Calculated properties

1. TlI-type silver monochloride [Cmcm, #63]: r2SCAN+SOC valence spin splitting 0.00 meV, valence spin splitting coefficient α 0.00 eV Å, conduction spin splitting 0.00 meV, conduction spin splitting coefficient α 0.00 eV Å
2. PdRb2H4 [P4_2/mnm, #136]: r2SCAN+SOC valence spin splitting 0.00 meV, valence spin splitting coefficient α 0.00 eV Å, conduction spin splitting 0.00 meV, conduction spin splitting coefficient α 0.00 eV Å
3. TlRb2Br5 [I4mm, #107]: r2SCAN+SOC valence spin splitting 51 meV, conduction spin splitting 0.00 meV, conduction spin splitting coefficient α 0.12 eV Å
4. AuCsTe3 [C2/c, #15]: r2SCAN+SOC valence spin splitting 0.00 meV, valence spin splitting coefficient α 0.00 eV Å, conduction spin splitting 0.00 meV, conduction spin splitting coefficient α 0.00 eV Å
5. Ca3BiP [Pmmn]: r2SCAN+SOC valence spin splitting 0.00 meV, valence spin splitting coefficient α 0.00 eV Å, conduction spin splitting 0.00 meV, conduction spin splitting coefficient α 0.00 eV Å
6. CsSb2F11 [P2_1/c, #14]: r2SCAN+SOC valence spin splitting 0.00 meV, valence spin splitting coefficient α 0.00 eV Å, conduction spin splitting 0.00 meV, conduction spin splitting coefficient α 0.00 eV Å
7. elpasolite ScNaK2F6: r2SCAN+SOC valence spin splitting 0.00 meV, valence spin splitting coefficient α 0.00 eV Å, conduction spin splitting 0.00 meV, conduction spin splitting coefficient α 0.00 eV Å
8. Ba3O(CO4) [I4/mcm]: r2SCAN+SOC valence spin splitting 0.00 meV, valence spin splitting coefficient α 0.00 eV Å, conduction spin splitting 0.00 meV, conduction spin splitting coefficient α 0.00 eV Å